Crystal; Space group; Case; Method; Mean isomer shift δ with respect to CaSnO3 or SnO2 [mm/s]
Ag1 La2 Pt3 Sn4; No. 115; 119Sn Mössbauer effect; r²SCAN; 1.62
AgSn5Te6; C2/m; 119Sn Mössbauer spectrum; r2SCAN+rVV10; 3.30
BaRhSn3; I4mm; 119Sn Mössbauer spectrum; r²SCAN; 2.16
La3 Ni1 Sn2; No. 62; 119Sn Mössbauer effect; r²SCAN; 1.84